First-principles data

Calculations on BaAgSn (P63/mmc) with r2SCAN yield a formation enthalpy of -0.53 eV atom⁻¹.
With r2SCAN, we obtain for Ti4WIr3 (I4/mmm) a Ti 3d contribution to N(EF) in states per eV per Ti atom of 0.45, a W 5d contribution to N(EF) in states per eV per W atom of 0.14 and an Ir 5d contribution to N(EF) in states per eV per Ir atom of 0.50.
Calculations on Ti5Zn2C3 (R-3m) with r2SCAN yield an Im ε_inter at ħω = 3 eV of 15 and an Im ε_inter at ħω = 5 eV of 11.
Calculations on V2Mn2Fe2GeSi (P-4m2) with r2SCAN yield an Im ε_inter at ħω = 3 eV of 33 and an Im ε_inter at ħω = 5 eV of 11.
Calculations on Nb2Ru3Ga (P4/mmm) with r2SCAN yield a real dielectric function ε1(633 nm) of 16 and an Im(ε) at 633 nm of 30.
Calculations on RaGd2PtO5 (P4/mbm) with r2SCAN yield an electron density-of-states effective mass of 4.1 m_0, a Nc at 300 K of 2.1e+20 per cm³, an energy separation to the next conduction band of the same spin of 0.08 eV, a hole effective mass mh* of 2.5 m_0, a density of states effective mass of holes of 4.5 m_0 and a valence-band effective DOS at 300 K of 2.4e+20 per cm³.
With r2SCAN, we obtain for Ca12Zn5In (Immm) a C11 of 44.5 GPa, a C12 of 17.3 GPa, a C13 of 21.6 GPa, a C22 of 45.4 GPa, a C23 of 14.6 GPa and a C33 of 40.4 GPa.
With r2SCAN, we obtain for Sc2Mg3Ag2 (C2/m) a real dielectric function ε1(633 nm) of -7.0 and an Im(ε) at 633 nm of 13.
Calculations on Fe2Co3Pt4 (C2/m) with r2SCAN yield a Fe 3d electron count per atom (filled states) of 6.5, a band center ε_3d − EF of occupied Fe states of -3.57 eV, a Co 3d electron count per atom (filled states) of 7.7, a band center ε_3d − EF of occupied Co states of -2.67 eV, a Pt 5d electron count per atom (filled states) of 9.0 and a band center ε_5d − EF of occupied Pt states of -3.86 eV.
Calculations on SrAg2AuIn (Imm2) with r2SCAN yield a DOS at the Fermi level of 0.32 per eV per atom.
Calculations on CsVOBr4 (C2) with r2SCAN+rVV10 yield a splitting of the top two valence bands of 0.32 eV.
Calculations on PdPtAuZn (F-43m) with r2SCAN yield a volume-normalized absorption cross section of a small nanosphere in water (400–700 nm) of 20 μm²/μm³ and a volume-normalized absorption cross section of a small nanosphere in water (700–1350 nm) of 5.2 μm²/μm³.
Calculations on ZnHf4N3 (P63/mmc) with r2SCAN yield a volume-normalized absorption cross section of a small nanosphere in water (400–700 nm) of 21 μm²/μm³ and a volume-normalized absorption cross section of a small nanosphere in water (700–1350 nm) of 3.9 μm²/μm³.
With r2SCAN+rVV10, we obtain for C26H32Cl2MnN4O2 (P-1) an electron effective mass at 3° from the a axis of 2.3 m_0, an electron effective mass me* at 10° from c of 12 m_0 and an electron effective mass at 9° from the normal to the ac plane of 27 m_0.
With r2SCAN, we obtain for EuSiF6 (R-3m) an electron effective mass m* of 0.50 m_0.
With r2SCAN, we obtain for Ag2InTeSe4 (I-4m2) an Ag 4d contribution to N(EF) in states per eV per Ag atom of 0.10, an In 5s contribution to N(EF) in states per eV per In atom of 0.20, an In 5p contribution to N(EF) in states per eV per In atom of 0.057, a Te 5s contribution to N(EF) in states per eV per Te atom of 0.045, a Te 5p contribution to N(EF) in states per eV per Te atom of 0.41 and a Se 4p contribution to N(EF) in states per eV per Se atom of 0.29.
Calculations on BaCuAlP2 (Cmme) with r2SCAN yield a volume of 22.4 Å³/atom.
With r2SCAN, we obtain for SrPdGe (P21/c) an unscreened Drude plasma energy of 2.57 eV, a lowest bare plasma energy over all polarisations of 2.28 eV, a lowest volume plasmon energy Ep of 12.35 eV, a plasmonic quality factor −ε1/ε2 at 633 nm of 0.17, an absorptance averaged over the solar spectrum in the opaque limit of 47 % and a daylight transmittance of a 10 nm film of 32 %.
Calculations on NaLi2BO3 (P21/c) with r2SCAN yield an electron mass 23° off the [101] direction of 0.62 m_0, an electron mass parallel to the b-axis of 0.63 m_0 and an electron mass 13° off the [10−1] direction of 0.83 m_0.
With r2SCAN + SOC, we obtain for Tl2ZrW3O12 (R-3m) a spin-splitting energy ΔE (VB) of 0.00 meV, a valence-band spin-splitting coefficient α of 0.00 eV Å, a SOC-induced conduction-band spin splitting of 0.00 meV and a spin-splitting strength α in the conduction band of 0.00 eV Å.
With r2SCAN, we obtain for Mo3FePtN (P213) a logarithmic volume derivative of the magnetic moment of 1.18 and a bulk modulus of 277 GPa.
With r2SCAN+rVV10, we obtain for BaSrS2 (P4/mmm) a valence-band hole effective mass within the ab plane of 0.75 m_0 and an effective mass of holes in the c direction of 1.1 m_0.
Calculations on TaMn2FeC (P4/mmm) with r2SCAN yield a DOS at the Fermi level of 0.33 per eV per atom.
Calculations on Rb2BaNp2O7 (I4/mmm) with r2SCAN shifted to the HSE06 gap yield a calculated onset energy in excess of the band gap Eg of 0.46 eV, a threshold energy for direct absorption of 10 per micrometer of 4.01 eV, a 589 nm absorption coefficient due to k-conserving transitions of 0.00 per μm and a limiting efficiency of a 0.5-micrometre-thick solar cell based on the direct absorption spectrum of 3.8 %.
Calculations on SnIrTe (P21) with r2SCAN yield a linear pressure coefficient of Eg of 17.4 meV/GPa, a calculated volumetric deformation potential of the energy gap of -2.00 eV, a calculated hydrostatic deformation potential of the lowest direct gap (dE/d ln V) of -1.65 eV and a bulk modulus of 115 GPa.
Calculations on Ag2PtF8 (C2/m) with r2SCAN shifted to the HSE06 gap yield a static index of refraction (electronic only) of 2.13, an optical permittivity ε_opt of 4.55, a real refractive index (589 nm) of 2.98, an optical anisotropy Δn in the long-wavelength limit of 0.305, a birefringence Δn at 589 nm of 0.625 and a threshold energy for direct absorption of 1 per micrometer of 2.18 eV.
Calculations on La2MgTiO6 (R-3) with HSE06 yield a calculated band gap Eg of 4.97 eV.
With r2SCAN+U, we obtain for Ag2Cu3Cl8 (C2/m) a volume of 22.4 Å³/atom.
Calculations on Mg2Pd8In (C2/m) with r2SCAN yield a DOS at the Fermi level of 0.32 per eV per atom.
With r2SCAN shifted to the HSE06 gap, we obtain for Mg3PdO2(BO3)2 (C2/m) a threshold energy for direct absorption of 1 per micrometer of 3.07 eV, a calculated onset energy in excess of the band gap Eg of 0.13 eV, a threshold energy for direct absorption of 10 per micrometer of 3.12 eV, a 589 nm absorption coefficient due to k-conserving transitions of 0.00 per μm and a limiting efficiency of a 0.5-micrometre-thick solar cell based on the direct absorption spectrum of 3.6 %.
With r2SCAN+U, we obtain for Tl3CdMn2F9 (P-3m1) a VB1–VB2 splitting in the spin channel of the VBM of 0.00 eV.
With r2SCAN, we obtain for Sr2Zn4Ge3Si (P-4m2) an ωp of 4.99 eV, an rms electron group velocity at EF of 9.92 ×10⁵ m/s, a ρ·λ of 21.5 ×10⁻¹⁶ Ω m², a min. plasma freq. of 1.64 eV, a largest intraband plasma frequency of 6.00 eV and a ρ × λ (best axis) of 15.2 ×10⁻¹⁶ Ω m².